bct Si (I4/mmm, tetragonal) was studied in DFT (PBEsol), where its calculated band gap equals 0.2 eV. In the lab, Si (phase not stated) shows a band gap of 1.12 eV (near room temperature).
Within PET-OMat-S (machine-learned potential), TlAlSSe (P4/mmm) is found to have a volume of 23 Å³/atom.